## TaC (P3m1)
LAK results
density of states within about 0.4 eV of the Fermi energy: 0.379 states/eV per atom

## MgZnSe<sub>2</sub> (P3m1), neutral zinc monovacancy (V<sub>Zn</sub>), 36-atom cell
PBEsol results
remark: doubtful: the moment doesn't fit the electron count, so bands are partly filled on this k-mesh
net spin magnetization integrated over the cell: 1.49 Bohr magnetons
maximum local spin moment: 0.176 Bohr magnetons